Simulation summary

Within r²SCAN, an O atom (neighbours Zn at 1.89 Å (which has 3 O), Zn at 1.96 Å (4 O), In at 2.08 Å (3 O); 4.04 Å from the defect) at an O vacancy (charge +1; the missing O was bonded to 2 In and 1 Zn; nearest metals In at 2.1 Å, Zn at 2.5 Å, In at 2.5 Å, Ga at 3.1 Å and Ga at 3.6 Å) in amorphous InGaZnO4 with a low mass density of 4.75 g cm⁻³ (remark: not checked against measurements; a learned potential made the glass; this form is never the stable one in HSE06) is found to have a Fermi contact coupling A_iso of ¹⁷O of -53.9 MHz, an oxygen-17 principal hyperfine parameter A of smallest magnitude of -42.3 MHz, a principal ¹⁷O hyperfine coupling constant of intermediate magnitude of -42.4 MHz and a ¹⁷O hyperfine principal value (largest in magnitude) of -76.9 MHz.
Within HSE06 on r2SCAN geometries, an O atom (neighbours Ga at 1.87 Å (which has 4 O), Ga at 1.91 Å (5 O), Ga at 1.92 Å (5 O); 2.34 Å from the defect) at interstitial H (charge 0; as H on metal; nearest metals Zn at 1.7 Å, Zn at 2.6 Å, Ga at 2.9 Å, Ga at 3.2 Å and Zn at 3.3 Å) in In-Ga-Zn oxide (amorphous, 1:2:1 metal atomic ratio) (remark: a learned potential made the glass; the structure isn't a minimum in HSE06; this form is never the stable one in HSE06) is found to have a Fermi contact coupling A_iso of ¹⁷O of -24.6 MHz, an oxygen-17 principal hyperfine parameter A of smallest magnitude of -16.3 MHz, a principal ¹⁷O hyperfine coupling constant of intermediate magnitude of -16.4 MHz and a ¹⁷O hyperfine principal value (largest in magnitude) of -41.0 MHz.
Within r²SCAN, an O atom (neighbours Ga at 1.86 Å (which has 5 O), Ga at 1.89 Å (3 O), Ga at 1.93 Å (5 O); 3.71 Å from the defect) at an O vacancy holding two H (charge +1; as one H on metal and a hydroxyl; the missing O was bonded to 3 Ga; nearest metals Ga at 2.0 Å, Ga at 2.2 Å, Ga at 2.6 Å, Ga at 2.7 Å and Ga at 2.9 Å) in Ga2O3 with an amorphous structure (remark: not checked against measurements; a learned potential made the glass; this form is never the stable one in HSE06) is found to have a Fermi contact coupling A_iso of ¹⁷O of -75.4 MHz, an oxygen-17 principal hyperfine parameter A of smallest magnitude of -65.0 MHz, a principal ¹⁷O hyperfine coupling constant of intermediate magnitude of -65.5 MHz and a ¹⁷O hyperfine principal value (largest in magnitude) of -95.6 MHz.
Within HSE06 on r2SCAN geometries, an O atom (neighbours Ga at 1.84 Å (which has 3 O), Zn at 1.92 Å (4 O), Zn at 2.16 Å (4 O); 3.21 Å from the defect) at an O vacancy (charge +1; the missing O was bonded to 1 Ga and 3 Zn; nearest metals Ga at 1.6 Å, Zn at 2.3 Å, Zn at 2.4 Å, Zn at 2.5 Å and Ga at 3.5 Å) in a-Ga-Zn-O (cation ratio Ga:Zn = 1:2) (remark: not checked against measurements; a learned potential made the glass; this form is never the stable one in HSE06) is found to have a Fermi contact coupling A_iso of ¹⁷O of -37.0 MHz, an oxygen-17 principal hyperfine parameter A of smallest magnitude of -24.8 MHz, a principal ¹⁷O hyperfine coupling constant of intermediate magnitude of -25.0 MHz and a ¹⁷O hyperfine principal value (largest in magnitude) of -61.2 MHz.
An O atom (neighbours Zn at 1.99 Å (which has 4 O), In at 2.06 Å (4 O), In at 2.18 Å (6 O), In at 2.18 Å (6 O); 3.22 Å from the defect) at an O vacancy (charge +1; the missing O was bonded to 3 In and 1 Zn; nearest metals Zn at 2.0 Å, In at 2.1 Å, In at 2.6 Å, In at 3.1 Å and Zn at 3.6 Å) in In-Ga-Zn oxide (amorphous, 4:2:3 metal atomic ratio) was studied in HSE06 on r2SCAN geometries (remark: not checked against measurements; a learned potential made the glass; it may ionize in a larger cell; this form is never the stable one in HSE06), where its Fermi contact coupling A_iso of ¹⁷O equals -42.4 MHz, its oxygen-17 principal hyperfine parameter A of smallest magnitude equals -34.9 MHz, its principal ¹⁷O hyperfine coupling constant of intermediate magnitude equals -35.0 MHz and its ¹⁷O hyperfine principal value (largest in magnitude) equals -57.2 MHz.
An O atom (neighbours Zn at 1.91 Å (which has 4 O), Zn at 1.94 Å (4 O), Zn at 1.95 Å (3 O), Zn at 2.09 Å (4 O); 3.51 Å from the defect) at an O vacancy (charge +1; the missing O was bonded to 4 Zn; nearest metals Zn at 1.9 Å, Zn at 2.1 Å, Zn at 2.3 Å, Zn at 3.1 Å and In at 3.5 Å) in In-Ga-Zn oxide (amorphous, 1:1:4 metal atomic ratio) was studied in HSE06 on r2SCAN geometries (remark: not checked against measurements; a learned potential made the glass; this form is never the stable one in HSE06), where its Fermi contact coupling A_iso of ¹⁷O equals -32.3 MHz, its oxygen-17 principal hyperfine parameter A of smallest magnitude equals -24.9 MHz, its principal ¹⁷O hyperfine coupling constant of intermediate magnitude equals -25.1 MHz and its ¹⁷O hyperfine principal value (largest in magnitude) equals -46.9 MHz.
Within r²SCAN, an O atom (neighbours Zn at 2.10 Å (which has 4 O), In at 2.11 Å (5 O), In at 2.16 Å (6 O), In at 2.25 Å (5 O); 2.43 Å from the defect) at interstitial H (charge 0; as H on metal; nearest metals Zn at 1.8 Å, Zn at 1.8 Å, In at 2.9 Å, In at 3.0 Å and Zn at 3.2 Å) in amorphous In-Zn oxide (In:Zn = 1:1) (remark: a learned potential made the glass; the structure isn't a minimum in HSE06; this form is never the stable one in HSE06) is found to have a Fermi contact coupling A_iso of ¹⁷O of -27.3 MHz, an oxygen-17 principal hyperfine parameter A of smallest magnitude of -12.8 MHz, a principal ¹⁷O hyperfine coupling constant of intermediate magnitude of -12.9 MHz and a ¹⁷O hyperfine principal value (largest in magnitude) of -56.2 MHz.
Within HSE06 on r2SCAN geometries, an O atom (neighbours Ga at 1.89 Å (which has 5 O), Ga at 2.00 Å (6 O), In at 2.12 Å (4 O), Ga at 2.25 Å (6 O); 4.35 Å from the defect) at an O vacancy holding one H (charge 0; as H on metal; the missing O was bonded to 3 Ga; nearest metals Ga at 1.8 Å, Ga at 1.9 Å, Ga at 2.2 Å, Ga at 3.3 Å and In at 3.9 Å) in a-In-Ga-O (cation ratio In:Ga = 1:5) (remark: not checked against measurements; a learned potential made the glass; the structure isn't a minimum in HSE06; this form is never the stable one in HSE06) is found to have a Fermi contact coupling A_iso of ¹⁷O of -87.0 MHz, an oxygen-17 principal hyperfine parameter A of smallest magnitude of -68.0 MHz, a principal ¹⁷O hyperfine coupling constant of intermediate magnitude of -69.0 MHz and a ¹⁷O hyperfine principal value (largest in magnitude) of -125 MHz.